formula, case, functional, remark, "b(⁹¹Zr) (axial hf coupling, A∥ = a + 2b) [MHz]"
baddeleyite (ZrO2), "F-F pair (F(i)–F(O)), charge +1, spin 1/2, on the O site with 3 Zr at a mean 2.09 Å, about C1 symmetry, nucleus: Zr with 7 O at 2.06 to 2.32 Å and 1 F at 2.18 Å, 2.24 Å from the atom with the most spin", PBEsol on HSE06 geometries, the isotropic part lacks core polarization, -1.57